Relaxed structures from a DFT study of CHCHCHCHCHCHO adsorbed on Rh(100)

They can include metastable forms and reference structures, such as a clean host or a free molecule. Learned potentials proposed many of the starting structures, and made any amorphous part.

A slab (C6H6ORh80), relaxed in rev-vdW-DF2 with the first 48 atoms held:
93
Lattice="10.7803 0 0 0 10.7803 0 0 0 22.5" pbc="T T F"
Rh 0 0 6
Rh 2.695 0 6
Rh 5.39 0 6
Rh 8.085 0 6
Rh 0 2.695 6
Rh 2.695 2.695 6
Rh 5.39 2.695 6
Rh 8.085 2.695 6
Rh 0 5.39 6
Rh 2.695 5.39 6
Rh 5.39 5.39 6
Rh 8.085 5.39 6
Rh 0 8.085 6
Rh 2.695 8.085 6
Rh 5.39 8.085 6
Rh 8.085 8.085 6
Rh 1.347 1.347 7.906
Rh 4.043 1.347 7.906
Rh 6.738 1.347 7.906
Rh 9.433 1.347 7.906
Rh 1.347 4.043 7.906
Rh 4.043 4.043 7.906
Rh 6.738 4.043 7.906
Rh 9.433 4.043 7.906
Rh 1.347 6.738 7.906
Rh 4.043 6.738 7.906
Rh 6.738 6.738 7.906
Rh 9.433 6.738 7.906
Rh 1.347 9.433 7.906
Rh 4.043 9.433 7.906
Rh 6.738 9.433 7.906
Rh 9.433 9.433 7.906
Rh 0 0 9.811
Rh 2.695 0 9.811
Rh 5.39 0 9.811
Rh 8.085 0 9.811
Rh 0 2.695 9.811
Rh 2.695 2.695 9.811
Rh 5.39 2.695 9.811
Rh 8.085 2.695 9.811
Rh 0 5.39 9.811
Rh 2.695 5.39 9.811
Rh 5.39 5.39 9.811
Rh 8.085 5.39 9.811
Rh 0 8.085 9.811
Rh 2.695 8.085 9.811
Rh 5.39 8.085 9.811
Rh 8.085 8.085 9.811
Rh 4.045 1.35 11.737
Rh 6.742 1.347 11.745
Rh 9.426 1.346 11.736
Rh 1.353 1.352 11.736
Rh 1.35 4.045 11.734
Rh 4.04 4.039 11.731
Rh 6.75 4.034 11.737
Rh 9.43 4.047 11.729
Rh 1.355 6.733 11.728
Rh 4.038 6.735 11.73
Rh 6.735 6.734 11.722
Rh 9.432 6.744 11.721
Rh 1.348 9.425 11.725
Rh 4.032 9.438 11.736
Rh 6.748 9.44 11.742
Rh 9.428 9.445 11.754
Rh 5.387 2.71 13.539
Rh 0 5.413 13.542
Rh 8.084 5.403 13.546
Rh 0.002 8.071 13.55
Rh 5.388 10.762 13.539
Rh 0.026 0.013 13.59
Rh 10.779 2.716 13.565
Rh 2.696 5.368 13.56
Rh 5.389 5.388 13.553
Rh 2.695 8.07 13.554
Rh 5.388 8.076 13.551
Rh 8.084 8.065 13.552
Rh 8.078 10.755 13.635
Rh 2.701 2.692 13.659
Rh 8.065 2.713 13.668
Rh 2.708 10.727 13.67
C 2.773 1.385 15.193
O 8.098 0.463 15.587
C 0.295 0.782 15.576
C 10.633 2.186 15.6
C 1.729 0.524 15.656
C 8.07 1.788 15.667
C 9.25 2.609 15.689
H 3.704 1.404 15.779
H 0.571 2.897 16.033
H 10.429 0.059 16.093
H 7.156 2.222 16.111
H 9.096 3.621 16.074
H 2.017 10.499 16.347

A slab (C6H6ORh80), relaxed in rev-vdW-DF2 with the first 48 atoms held:
93
Lattice="10.7803 0 0 0 10.7803 0 0 0 22.5" pbc="T T F"
Rh 0 0 6
Rh 2.695 0 6
Rh 5.39 0 6
Rh 8.085 0 6
Rh 0 2.695 6
Rh 2.695 2.695 6
Rh 5.39 2.695 6
Rh 8.085 2.695 6
Rh 0 5.39 6
Rh 2.695 5.39 6
Rh 5.39 5.39 6
Rh 8.085 5.39 6
Rh 0 8.085 6
Rh 2.695 8.085 6
Rh 5.39 8.085 6
Rh 8.085 8.085 6
Rh 1.347 1.347 7.906
Rh 4.043 1.347 7.906
Rh 6.738 1.347 7.906
Rh 9.433 1.347 7.906
Rh 1.347 4.043 7.906
Rh 4.043 4.043 7.906
Rh 6.738 4.043 7.906
Rh 9.433 4.043 7.906
Rh 1.347 6.738 7.906
Rh 4.043 6.738 7.906
Rh 6.738 6.738 7.906
Rh 9.433 6.738 7.906
Rh 1.347 9.433 7.906
Rh 4.043 9.433 7.906
Rh 6.738 9.433 7.906
Rh 9.433 9.433 7.906
Rh 0 0 9.811
Rh 2.695 0 9.811
Rh 5.39 0 9.811
Rh 8.085 0 9.811
Rh 0 2.695 9.811
Rh 2.695 2.695 9.811
Rh 5.39 2.695 9.811
Rh 8.085 2.695 9.811
Rh 0 5.39 9.811
Rh 2.695 5.39 9.811
Rh 5.39 5.39 9.811
Rh 8.085 5.39 9.811
Rh 0 8.085 9.811
Rh 2.695 8.085 9.811
Rh 5.39 8.085 9.811
Rh 8.085 8.085 9.811
Rh 4.045 1.329 11.74
Rh 6.738 1.344 11.733
Rh 1.347 1.355 11.725
Rh 9.428 1.355 11.724
Rh 1.34 4.036 11.727
Rh 6.742 4.039 11.739
Rh 1.348 6.734 11.715
Rh 4.05 6.741 11.735
Rh 6.741 6.731 11.739
Rh 9.426 6.737 11.725
Rh 1.358 9.434 11.716
Rh 4.06 9.431 11.747
Rh 6.744 9.429 11.723
Rh 9.438 9.436 11.706
Rh 4.059 4.043 11.75
Rh 9.409 4.06 11.756
Rh 0.026 0 13.54
Rh 2.668 5.388 13.547
Rh 0.026 8.088 13.54
Rh 2.672 8.084 13.548
Rh 8.193 0 13.567
Rh 2.68 2.694 13.553
Rh 5.356 2.686 13.621
Rh 10.761 2.698 13.558
Rh 0.009 5.393 13.553
Rh 5.319 5.368 13.599
Rh 8.12 5.398 13.626
Rh 8.193 8.099 13.576
Rh 2.668 10.775 13.551
Rh 5.339 10.766 13.639
Rh 8.062 2.672 13.669
Rh 5.345 8.063 13.657
C 6.716 2.462 15.175
O 6.594 5.75 15.276
C 6.665 8.187 15.344
C 6.653 10.711 15.312
H 7.812 8.172 15.439
H 7.808 10.679 15.391
C 5.99 6.922 15.519
C 6.066 1.233 15.56
C 5.978 9.45 15.563
H 6.658 3.314 15.871
H 5.106 6.863 16.171
H 5.067 9.453 16.171
H 5.244 1.289 16.287

A slab (C6H6ORh80), relaxed in rev-vdW-DF2 with the first 48 atoms held:
93
Lattice="10.7803 0 0 0 10.7803 0 0 0 22.5" pbc="T T F"
Rh 0 0 6
Rh 2.695 0 6
Rh 5.39 0 6
Rh 8.085 0 6
Rh 0 2.695 6
Rh 2.695 2.695 6
Rh 5.39 2.695 6
Rh 8.085 2.695 6
Rh 0 5.39 6
Rh 2.695 5.39 6
Rh 5.39 5.39 6
Rh 8.085 5.39 6
Rh 0 8.085 6
Rh 2.695 8.085 6
Rh 5.39 8.085 6
Rh 8.085 8.085 6
Rh 1.347 1.347 7.906
Rh 4.043 1.347 7.906
Rh 6.738 1.347 7.906
Rh 9.433 1.347 7.906
Rh 1.347 4.043 7.906
Rh 4.043 4.043 7.906
Rh 6.738 4.043 7.906
Rh 9.433 4.043 7.906
Rh 1.347 6.738 7.906
Rh 4.043 6.738 7.906
Rh 6.738 6.738 7.906
Rh 9.433 6.738 7.906
Rh 1.347 9.433 7.906
Rh 4.043 9.433 7.906
Rh 6.738 9.433 7.906
Rh 9.433 9.433 7.906
Rh 0 0 9.811
Rh 2.695 0 9.811
Rh 5.39 0 9.811
Rh 8.085 0 9.811
Rh 0 2.695 9.811
Rh 2.695 2.695 9.811
Rh 5.39 2.695 9.811
Rh 8.085 2.695 9.811
Rh 0 5.39 9.811
Rh 2.695 5.39 9.811
Rh 5.39 5.39 9.811
Rh 8.085 5.39 9.811
Rh 0 8.085 9.811
Rh 2.695 8.085 9.811
Rh 5.39 8.085 9.811
Rh 8.085 8.085 9.811
Rh 4.053 1.343 11.729
Rh 9.433 1.339 11.736
Rh 1.342 1.355 11.735
Rh 1.342 4.031 11.736
Rh 4.042 4.047 11.728
Rh 6.732 4.042 11.727
Rh 9.441 4.032 11.733
Rh 1.332 6.717 11.747
Rh 4.026 6.736 11.741
Rh 6.714 6.753 11.719
Rh 9.44 6.753 11.716
Rh 1.348 9.428 11.722
Rh 4.057 9.423 11.742
Rh 6.735 9.445 11.733
Rh 9.42 9.428 11.739
Rh 6.758 1.373 11.762
Rh 2.724 2.69 13.548
Rh 8.075 5.411 13.487
Rh 0.002 8.091 13.548
Rh 2.669 8.088 13.546
Rh 0.005 10.756 13.545
Rh 5.389 0.015 13.559
Rh 8.088 0.003 13.558
Rh 0.071 2.651 13.606
Rh 5.384 2.72 13.56
Rh 8.06 2.706 13.628
Rh 2.686 5.374 13.55
Rh 5.38 5.396 13.649
Rh 8.081 8.079 13.617
Rh 2.696 10.775 13.553
Rh 10.766 5.404 13.681
Rh 5.367 8.13 13.671
C 5.353 6.692 15.19
O 9.584 3.046 15.261
C 8.28 5.774 15.515
C 10.256 4.162 15.587
C 9.711 5.481 15.631
C 7.851 7.184 15.574
C 6.435 7.504 15.656
H 4.435 6.683 15.796
H 7.587 5.029 15.934
H 0.415 3.977 16.124
H 10.342 6.23 16.13
H 8.519 7.869 16.119
H 6.184 8.319 16.348

A slab (C6H6ORh80), relaxed in rev-vdW-DF2 with the first 48 atoms held:
93
Lattice="10.7803 0 0 0 10.7803 0 0 0 22.5" pbc="T T F"
Rh 0 0 6
Rh 2.695 0 6
Rh 5.39 0 6
Rh 8.085 0 6
Rh 0 2.695 6
Rh 2.695 2.695 6
Rh 5.39 2.695 6
Rh 8.085 2.695 6
Rh 0 5.39 6
Rh 2.695 5.39 6
Rh 5.39 5.39 6
Rh 8.085 5.39 6
Rh 0 8.085 6
Rh 2.695 8.085 6
Rh 5.39 8.085 6
Rh 8.085 8.085 6
Rh 1.347 1.347 7.906
Rh 4.043 1.347 7.906
Rh 6.738 1.347 7.906
Rh 9.433 1.347 7.906
Rh 1.347 4.043 7.906
Rh 4.043 4.043 7.906
Rh 6.738 4.043 7.906
Rh 9.433 4.043 7.906
Rh 1.347 6.738 7.906
Rh 4.043 6.738 7.906
Rh 6.738 6.738 7.906
Rh 9.433 6.738 7.906
Rh 1.347 9.433 7.906
Rh 4.043 9.433 7.906
Rh 6.738 9.433 7.906
Rh 9.433 9.433 7.906
Rh 0 0 9.811
Rh 2.695 0 9.811
Rh 5.39 0 9.811
Rh 8.085 0 9.811
Rh 0 2.695 9.811
Rh 2.695 2.695 9.811
Rh 5.39 2.695 9.811
Rh 8.085 2.695 9.811
Rh 0 5.39 9.811
Rh 2.695 5.39 9.811
Rh 5.39 5.39 9.811
Rh 8.085 5.39 9.811
Rh 0 8.085 9.811
Rh 2.695 8.085 9.811
Rh 5.39 8.085 9.811
Rh 8.085 8.085 9.811
Rh 1.351 1.347 11.724
Rh 4.046 1.339 11.725
Rh 6.727 1.337 11.742
Rh 9.423 1.353 11.734
Rh 4.046 4.034 11.722
Rh 6.742 4.037 11.733
Rh 9.438 4.049 11.741
Rh 1.339 4.06 11.741
Rh 1.335 6.727 11.744
Rh 4.038 6.736 11.716
Rh 6.752 6.722 11.736
Rh 9.436 6.742 11.74
Rh 1.349 9.435 11.726
Rh 4.045 9.435 11.724
Rh 6.736 9.424 11.739
Rh 9.417 9.453 11.738
Rh 0.006 0.002 13.55
Rh 0.033 2.677 13.535
Rh 2.696 2.693 13.543
Rh 5.375 5.391 13.536
Rh 0.007 8.116 13.545
Rh 2.697 8.086 13.548
Rh 5.376 8.062 13.536
Rh 8.09 8.084 13.541
Rh 2.706 -0.001 13.556
Rh 5.348 2.702 13.559
Rh 8.126 2.698 13.615
Rh 0.022 5.4 13.647
Rh 2.719 5.39 13.553
Rh 8.05 5.412 13.678
Rh 5.368 10.758 13.651
Rh 8.115 10.765 13.702
C 6.627 10.577 15.203
C 7.223 2.25 15.518
H 6.156 2.562 15.607
O 10.284 5.324 15.611
C 7.495 0.823 15.671
C 8.245 3.241 15.689
C 7.958 4.665 15.74
C 9.006 5.641 15.708
H 6.597 9.629 15.759
H 9.241 2.922 16.02
H 8.773 6.671 16.032
H 6.975 4.99 16.101
H 8.271 0.56 16.405

A slab (C6H6ORh80), relaxed in rev-vdW-DF2 with the first 48 atoms held:
93
Lattice="10.7803 0 0 0 10.7803 0 0 0 22.5" pbc="T T F"
Rh 0 0 6
Rh 2.695 0 6
Rh 5.39 0 6
Rh 8.085 0 6
Rh 0 2.695 6
Rh 2.695 2.695 6
Rh 5.39 2.695 6
Rh 8.085 2.695 6
Rh 0 5.39 6
Rh 2.695 5.39 6
Rh 5.39 5.39 6
Rh 8.085 5.39 6
Rh 0 8.085 6
Rh 2.695 8.085 6
Rh 5.39 8.085 6
Rh 8.085 8.085 6
Rh 1.347 1.347 7.906
Rh 4.043 1.347 7.906
Rh 6.738 1.347 7.906
Rh 9.433 1.347 7.906
Rh 1.347 4.043 7.906
Rh 4.043 4.043 7.906
Rh 6.738 4.043 7.906
Rh 9.433 4.043 7.906
Rh 1.347 6.738 7.906
Rh 4.043 6.738 7.906
Rh 6.738 6.738 7.906
Rh 9.433 6.738 7.906
Rh 1.347 9.433 7.906
Rh 4.043 9.433 7.906
Rh 6.738 9.433 7.906
Rh 9.433 9.433 7.906
Rh 0 0 9.811
Rh 2.695 0 9.811
Rh 5.39 0 9.811
Rh 8.085 0 9.811
Rh 0 2.695 9.811
Rh 2.695 2.695 9.811
Rh 5.39 2.695 9.811
Rh 8.085 2.695 9.811
Rh 0 5.39 9.811
Rh 2.695 5.39 9.811
Rh 5.39 5.39 9.811
Rh 8.085 5.39 9.811
Rh 0 8.085 9.811
Rh 2.695 8.085 9.811
Rh 5.39 8.085 9.811
Rh 8.085 8.085 9.811
Rh 1.343 1.349 11.712
Rh 4.044 1.325 11.72
Rh 6.731 1.348 11.732
Rh 1.355 4.047 11.721
Rh 4.045 4.049 11.726
Rh 9.439 4.03 11.739
Rh 6.748 4.051 11.728
Rh 1.357 6.737 11.719
Rh 6.734 6.739 11.737
Rh 9.425 6.733 11.728
Rh 4.065 6.759 11.749
Rh 1.345 9.428 11.715
Rh 4.041 9.43 11.73
Rh 6.735 9.427 11.744
Rh 9.43 9.444 11.736
Rh 9.411 1.35 11.754
Rh 2.675 0.006 13.539
Rh 0.036 2.696 13.544
Rh 2.693 2.69 13.539
Rh 0.022 5.394 13.548
Rh 0.015 8.079 13.547
Rh 2.685 8.082 13.549
Rh 0.028 10.777 13.542
Rh 5.318 0.038 13.589
Rh 5.36 2.729 13.599
Rh 2.701 5.393 13.55
Rh 8.117 5.419 13.575
Rh 5.381 8.043 13.636
Rh 8.12 8.054 13.57
Rh 8.129 2.7 13.667
Rh 5.427 5.363 13.67
Rh 8.132 10.764 13.66
C 5.914 3.988 15.102
O 5.907 9.509 15.198
C 7.342 3.834 15.438
C 7.235 9.575 15.422
H 6.242 1.339 15.496
C 7.336 1.31 15.603
C 7.932 0.019 15.769
C 7.989 2.579 15.776
H 7.87 4.727 15.833
H 7.692 8.634 15.796
H 5.193 4.033 15.941
H 8.97 2.616 16.26
H 8.907 10.695 16.255
